Compound; Case; Functional; Remark; s contribution to the local spin moment in the PAW sphere [electrons]; p-electron spin moment of the atom within its PAW sphere [electrons]; l = 2 spin population in the atom's PAW augmentation sphere [electrons]
InGaZnO4 (amorphous, low density, 5.24 g/cm³); "In atom (neighbours O at 2.05, 2.05, 2.10 and 2.10 Å; nearest metal Zn at 3.24 Å; 3.48 Å from the defect) at interstitial H (charge 0; as H on metal; nearest metals In at 2.3 Å, Ga at 3.1 Å, In at 3.1 Å, Zn at 3.2 Å and In at 3.2 Å)"; HSE06 on r2SCAN geometries; "a learned potential made the glass; this form is never the stable one in HSE06"; -0.001; -0.001; 0.000